{"compound": "BaIn2O4", "space_group": "Fd-3m", "system": "neutral O interstitial, 28-atom cell, from the pure elements", "method": "DFT-r2SCAN", "defect formation enthalpy ΔHf [eV]": 0.45}
{"compound": "Sc₂AlNbO₇", "space_group": "Cm, no. 8", "system": "neutral niobium antisite on the scandium site (NbSc), 33-atom cell, from the pure elements", "method": "DFT-r2SCAN", "defect formation enthalpy ΔHf [eV]": 4.48}
{"compound": "HgZn₇S₈", "space_group": "Cm, no. 8", "system": "neutral hydrogen interstitial (Hᵢ), 32-atom cell, from the pure elements", "method": "DFT-HSE06", "remark": "doubtful: it includes the strain energy of another functional's geometry", "defect formation enthalpy ΔHf [eV]": 2.06}
{"compound": "In2BAs3", "space_group": "P3m1", "system": "neutral As vacancy (site 5 of 6), 48-atom cell, from the pure elements", "method": "MS1", "remark": "doubtful: it includes the strain energy of another functional's geometry", "defect formation enthalpy ΔHf [eV]": 1.58}
{"compound": "Zr2Ti3NbN6", "space_group": "Pmm2", "system": "neutral N vacancy (site 2 of 6), 48-atom cell, from the pure elements", "method": "DFT-HSE06", "remark": "doubtful: it includes the strain energy of another functional's geometry", "defect formation enthalpy ΔHf [eV]": 2.00}
{"compound": "Ca₂RhPdN", "space_group": "P4/mmm, no. 123", "system": "neutral palladium antisite on the calcium site (PdCa), 40-atom cell, from the pure elements", "method": "PET-OMat-S (machine-learned potential)", "defect formation enthalpy ΔHf [eV]": 2.27}
{"compound": "NbWMo₆", "space_group": "P4/mmm, no. 123", "system": "neutral missing niobium atom (VNb), 32-atom cell, from the pure elements", "method": "DFT-PBEsol", "defect formation enthalpy ΔHf [eV]": 3.84}
{"compound": "Ti₈Sn", "space_group": "I4/mmm, no. 139", "system": "neutral missing titanium atom (VTi) (next to 1 Sn and 11 Ti), 27-atom cell, Sn-rich", "method": "DFT-HSE06", "remark": "doubtful: it includes the strain energy of another functional's geometry", "defect formation enthalpy ΔHf [eV]": 2.61}
{"compound": "Ti10PtSb5", "space_group": "I422", "system": "neutral Ti vacancy (15-fold site), 32-atom cell, from the pure elements", "method": "MACE-MPA-0 (machine-learned potential)", "defect formation enthalpy ΔHf [eV]": 1.52}
{"compound": "BeCd₃S₂Te₂", "space_group": "R3m, no. 160", "system": "neutral cadmium antisite on the sulfur site (CdS) (next to 1 Be), 32-atom cell, from the pure elements", "method": "r2SCAN+D3(BJ)", "remark": "doubtful: it includes the strain energy of another functional's geometry", "defect formation enthalpy ΔHf [eV]": 4.56}
{"compound": "TaPt₆Ga", "space_group": "P4/mmm, no. 123", "system": "neutral missing platinum atom (VPt) (next to 4 Ga and 8 Pt), 32-atom cell, from the pure elements", "method": "DFT (LDA)", "remark": "doubtful: it includes the strain energy of another functional's geometry", "defect formation enthalpy ΔHf [eV]": 1.56}
{"compound": "Y₄SnC₂Bi", "space_group": "P6̄m2, no. 187", "system": "neutral missing yttrium atom (VY) (site 1 of 2), 32-atom cell, from the pure elements", "method": "r2SCAN+D3(BJ)", "remark": "doubtful", "defect formation enthalpy ΔHf [eV]": 5.02}
{"compound": "InGa₂P₂As", "space_group": "P3m1, no. 156", "system": "neutral missing phosphorus atom (VP) (site 1 of 4), 36-atom cell, from the pure elements", "method": "DFT-HSE06", "remark": "doubtful: it includes the strain energy of another functional's geometry", "defect formation enthalpy ΔHf [eV]": 3.82}
{"compound": "MgVGe", "space_group": "P4/nmm, no. 129", "system": "neutral missing vanadium atom (Va_{V}), 24-atom cell, from the pure elements", "method": "DFT-r2SCAN", "defect formation enthalpy ΔHf [eV]": 2.10}
{"compound": "Sc₈SnSb₅", "space_group": "I4̄, no. 82", "system": "neutral nitrogen interstitial (Nᵢ), 28-atom cell, from the pure elements", "method": "DFT-r2SCAN", "defect formation enthalpy ΔHf [eV]": -0.64}
{"compound": "RhCu", "space_group": "I41/amd", "system": "neutral Cu-on-Rh antisite, 32-atom cell, Cu-rich", "method": "BEEF-vdW", "remark": "doubtful: it includes the strain energy of another functional's geometry", "defect formation enthalpy ΔHf [eV]": 0.00}
{"compound": "ScZn₃GaO₆", "space_group": "R3m, no. 160", "system": "neutral gallium antisite on the zinc site (GaZn) (site 3 of 3), 33-atom cell, from the pure elements", "method": "TM", "remark": "doubtful: it includes the strain energy of another functional's geometry", "defect formation enthalpy ΔHf [eV]": -0.13}
{"compound": "Au₂Ag", "space_group": "I4/mmm, no. 139", "system": "neutral boron interstitial (Bᵢ), 27-atom cell, Ag-rich", "method": "DFT-HSE06", "remark": "doubtful: it includes the strain energy of another functional's geometry", "defect formation enthalpy ΔHf [eV]": 2.04}
{"compound": "Y₆In₂CO", "space_group": "Fm3̄m, no. 225", "system": "neutral native oxygen interstitial (Oᵢ), 30-atom cell, from the pure elements", "method": "DFT-PBEsol", "defect formation enthalpy ΔHf [eV]": -3.93}
{"compound": "In₂AlAs₃", "space_group": "P6₃mc, no. 186", "system": "neutral arsenic antisite on the indium site (AsIn) (site 2 of 2), 36-atom cell, from the pure elements", "method": "DFT-HSE06", "remark": "doubtful: it includes the strain energy of another functional's geometry", "defect formation enthalpy ΔHf [eV]": 2.01}
{"compound": "ZrSn4S2Se8", "space_group": "P1", "system": "neutral Se vacancy (site 5 of 8), 30-atom cell, from the pure elements", "method": "DFT (LDA)", "remark": "doubtful: it includes the strain energy of another functional's geometry", "defect formation enthalpy ΔHf [eV]": 1.72}
{"compound": "FrRbSb₃", "space_group": "Fmmm, no. 69", "system": "neutral missing rubidium atom (VRb), 30-atom cell, from the pure elements", "method": "DFT-PBEsol", "defect formation enthalpy ΔHf [eV]": 1.99}
{"compound": "BeZnTe2", "space_group": "P-4m2", "system": "neutral H interstitial, 32-atom cell, from the pure elements", "method": "MACE-MPA-0 (machine-learned potential)", "defect formation enthalpy ΔHf [eV]": 1.20}
{"compound": "MgPt₆Pd", "space_group": "Fm3̄m, no. 225", "system": "neutral hydrogen interstitial (Hᵢ), 32-atom cell, from the pure elements", "method": "DFT-HSE06", "remark": "doubtful: it includes the strain energy of another functional's geometry", "defect formation enthalpy ΔHf [eV]": 0.28}
{"compound": "MnRu₂As", "space_group": "P4/mmm, no. 123", "system": "neutral hydrogen interstitial (Hᵢ), 32-atom cell, from the pure elements", "method": "r2SCAN+rVV10", "remark": "doubtful: it includes the strain energy of another functional's geometry", "defect formation enthalpy ΔHf [eV]": 0.57}
{"compound": "Sc₃In₂AlN₆", "space_group": "Pm, no. 6", "system": "neutral missing nitrogen atom (VN) (site 6 of 6), 48-atom cell, from the pure elements", "method": "DFT-HSE06", "remark": "doubtful: it includes the strain energy of another functional's geometry", "defect formation enthalpy ΔHf [eV]": 2.39}
{"compound": "CaLaPd₂As₂", "space_group": "P3̄m1, no. 164", "system": "neutral missing arsenic atom (VAs), 24-atom cell, from the pure elements", "method": "DFT-PBEsol", "defect formation enthalpy ΔHf [eV]": 3.25}
{"compound": "Y4InSnC2", "space_group": "P-6m2", "system": "neutral Sn interstitial, 32-atom cell, from the pure elements", "method": "r2SCAN+rVV10+SOC", "remark": "doubtful: it includes the strain energy of another functional's geometry", "defect formation enthalpy ΔHf [eV]": -1.23}
{"compound": "Mo4SSe2Te5", "space_group": "Cm", "system": "neutral Mo vacancy (site 1 of 4), 24-atom cell, from the pure elements", "method": "DFT-HSE06", "remark": "doubtful: it includes the strain energy of another functional's geometry", "defect formation enthalpy ΔHf [eV]": 3.65}
{"compound": "SnGeSe2", "space_group": "P21/c", "system": "neutral Ge-on-Se antisite (next to 2 Ge and 1 Sn), 32-atom cell, from the pure elements", "method": "DFT-r2SCAN", "remark": "doubtful: it includes the strain energy of another functional's geometry", "defect formation enthalpy ΔHf [eV]": 2.34}
{"compound": "LiPd₂", "space_group": "Fd3̄m, no. 227", "system": "neutral missing palladium atom (VPd), 24-atom cell, Li-rich", "method": "DFT-HSE06", "remark": "doubtful: it includes the strain energy of another functional's geometry", "defect formation enthalpy ΔHf [eV]": 0.53}
{"compound": "TaW2Mo4", "space_group": "I4mm", "system": "neutral W-on-Ta antisite, 35-atom cell, from the pure elements", "method": "BEEF-vdW", "remark": "doubtful: it includes the strain energy of another functional's geometry", "defect formation enthalpy ΔHf [eV]": 0.38}